DFT results

Cu6AuSi (space group Amm2) was studied in DFT-r2SCAN, where its atomic volume equals 12.4 Å^3/atom.